Computed values

Crystal, Space group, Case, Functional, Remark, Result
bixbyite indium oxide, No. 206, "O_i center, energetically preferred configuration in each charge state", DFT-HSE06, the supercell may bias an open shell's anisotropy; not checked against measurements, "lowest principal value of the elastic dipole (positive if it expands the crystal) (charge +1, Fermi level at the valence band top) 7.7 eV; middle principal value of the elastic dipole (positive if it expands the crystal) (charge +1, Fermi level at the valence band top) 9.0 eV; highest principal value of the elastic dipole (positive if it expands the crystal) (charge +1, Fermi level at the valence band top) 14.8 eV"
AlN in non-crystalline form, -, "one H2 molecule, bottleneck geometry for a single cell: centre to nearest atom of the empty glass 1.63 Å, ring composition 3 Al and 3 N, shortest guest–glass separation H···N 1.67 Å", r²SCAN+rVV10, "not checked against measurements; a learned potential made the glass; for the intact gas, which may also react with the glass", "barrier to permeation (highest point of the easiest path through the glass, relative to the free gas) 4.90 eV; barrier to diffusion (highest point of the easiest path through the glass, relative to the lowest site) 4.32 eV; zero-point correction to the barrier to permeation 0.28 eV"
tBuNH2 adsorbed on bare NiAl(110), -, "coverage 1.08 × 10¹⁴ cm⁻², molecular state", vdW-DF2, -, shortest bond from adsorbate N to surface Al 2.18 Å
*CH4 → *CH3 + *H over W(110), -, -, harmonic transition-state theory on r²SCAN+rVV10//rev-vdW-DF2, the same calculation in rev-vdW-DF2 missed its lab check on barriers, "log10 of the forward rate constant in s⁻¹ (200 °C) 5.0; log10 of the forward rate constant in s⁻¹ (300 °C) 6.0; log10 of the forward rate constant in s⁻¹ (400 °C) 6.7; log10 of the backward rate constant in s⁻¹ (300 °C, per site at unit coverages) -1.7; log10 of the reaction probability per collision from the gas (300 °C) -5.0"
the gas-phase dissociative ionization e⁻ + H2S → SH + H⁺ + 2 e⁻, -, -, ωB97M-V//ωB97X-D3(BJ), not checked against measurements, thermochemical threshold energy at 0 K 17.31 eV
the reaction Al(iPr-amd)I2* → Al(iPr-amd)I* + I* on Al/Co-terminated CoAl(110), -, "iPr-amd: N,N'-diisopropylacetamidinate", harmonic transition-state theory on r²SCAN+rVV10//rev-vdW-DF2, the same calculation in rev-vdW-DF2 missed its lab check on barriers; an adsorbate has partly split; the program warned about an electronic state; the slab's lower magnetic state isn't used, log10 of the forward rate constant in s⁻¹ (200 °C) 9.6; log10 of the forward rate constant in s⁻¹ (300 °C) 10.1; log10 of the forward rate constant in s⁻¹ (400 °C) 10.5
non-crystalline InGaZnO4 formed by cooling at 3 kelvin per picosecond, -, "O atom (bonded to 1 In, 1 Ga and 1 Zn; 2.86 Å from the defect) at an O vacancy holding one H (charge +1; as H on metal; the missing O was bonded to 2 Ga and 1 Zn; nearest metals Ga at 1.7 Å, Zn at 1.8 Å, Ga at 2.1 Å, Zn at 3.6 Å and In at 3.6 Å)", DFT-r2SCAN, "not checked against measurements; a learned potential made the glass; includes a lasting rearrangement of the glass; without the cell's charged background, about 0.2 eV higher per unit of positive charge; with the core hole its sign may differ", initial-state O 1s binding-energy shift (relative to its element's mean in the defect-free film) -0.02 eV; initial-state O 1s binding-energy shift (relative to the same atom without the defect) 0.04 eV
"Hf0.5Zr0.5O2 in the monoclinic P21/c phase, Nb substituting on 12.5% of cation sites and N on 6.25% of anion sites", -, "σ = 0, single SQS configuration, Hf14Zr14Nb4O60N4", r²SCAN+rVV10, -, monoclinic angle 99.3 degrees; volume per cation site 34.37 Å³
cubic perovskite strontium titanate, -, W_i center, DD-RSH-CAM, "a lower state may be missing; spin-orbit coupling matters here, and is left out; less sure for a partly filled d or f shell; an unsure finite-size correction; this method missed its lab check", transition level above valence band (+6/+5) 2.38 eV; transition level below conduction band (+6/+5) 1.89 eV
a Ga dangling bond (backed by three N) near the interface of SiO2 on GaN(1-100), -, "0.7 Å into the GaN from interface 2, total charge 0, reaction: Ga• + H2 → Ga-H + H", r²SCAN+rVV10, one path at one site in one model; a doubtful saddle; no saddle lies above both ends; not checked against measurements, forward barrier 1.20 eV
monoclinic hafnium oxide, No. 14, "Se_O center, 4-coordinate O site, mean O–Hf bond length 2.20 Å, spin-only moments 1 μB (charge +5) and 0 μB (charge +4)", DFT-r2SCAN, it has rearranged away from the named sites; one charge is never the lowest (negative U); an unsure charge correction; one charge would lose its carrier to a band, mass-weighted displacement ΔQ between the charge states (+5/+4) 2.26 amu^½ Å; largest displacement of an atom between the charge states (+5/+4) 0.10 Å
the reaction AlFI2* → AlI2* + F* on Al-terminated Al3Ta(110), -, -, optB88-vdW//rev-vdW-DF2, this method puts whole depositions too far uphill, reaction energy (each species adsorbed separately) 0.67 eV
surface decomposition of SiHBr* to SiBr* + H* on the Si termination of tetragonal-phase MoSi2(112), -, -, rev-vdW-DF2, "this method missed its lab check; the barrier may be too low, as DFT didn't follow the whole path", activation barrier from the adsorbed reactant 0.59 eV
rhodium silicide, No. 62, Ge_Si center, r²SCAN + defect scattering theory, "not checked against measurements; only the initial slope, as a whole at.% may add far less", residual resistivity in the dilute limit (averaged over directions) 8.77 μΩ cm per at.%; residual resistivity in the dilute limit (along a) 19.1 μΩ cm per at.%; residual resistivity in the dilute limit (along b) 1.38 μΩ cm per at.%; residual resistivity in the dilute limit (along c) 5.86 μΩ cm per at.%
MoO2Cl2_ads on molybdenum (111), -, -, detailed balance with unit sticking on RPBE//rev-vdW-DF2, "the same calculation in rev-vdW-DF2 missed its lab check on binding energies; some starts fell apart, so it may be short-lived", log10 of the desorption rate constant in s⁻¹ (200 °C) -26.0; log10 of the desorption rate constant in s⁻¹ (300 °C) -18.3; log10 of the desorption rate constant in s⁻¹ (400 °C) -12.9
α-cristobalite SiO2(101) with single silanols (one OH per surface Si) at 4.9 per nm², -, "reaction O-GaMe2* + NH3 → O-GaMe(NH2)* + CH4 (co-reactant's ligand exchange; following O-H* + GaMe3 → O-GaMe2* + CH4; the grafted Ga is bonded to one O and one OH of the surface), surface cell area 1.63 nm²", transition-state theory on HSE06-D3(BJ)//r²SCAN+rVV10, r2SCAN+rVV10 missed its lab check on barriers, "log10 of the rate of crossing the barrier in s⁻¹ (from the gas at 1 Torr, per free site, 300 °C) -1.1; log10 of the rate of crossing the barrier in s⁻¹ (from the gas at 1 Torr, per free site, 400 °C) -0.7; log10 of the rate constant of crossing the barrier in s⁻¹ (from the adsorbed state, 100 °C) -5.9; log10 of the rate constant of crossing the barrier in s⁻¹ (from the adsorbed state, 200 °C) -2.3; log10 of the rate constant of crossing the barrier in s⁻¹ (from the adsorbed state, 300 °C) 0.1; log10 of the rate constant of crossing the barrier in s⁻¹ (from the adsorbed state, 400 °C) 1.7"